{"compound": "InAl5As5Sb", "space_group": "Cm", "system": "neutral Al vacancy (site 4 of 5), 36-atom cell", "method": "DFT-r2SCAN", "remark": "doubtful", "total spin moment per cell [μ_B]": 0.499, "highest spin moment of any atom [μ_B]": 0.120}
{"compound": "In6Te4SeS3", "space_group": "#1", "method": "DFT-PBEsol", "average DOS within approximately ±0.4 eV of the Fermi level [states/eV per atom]": 0.251}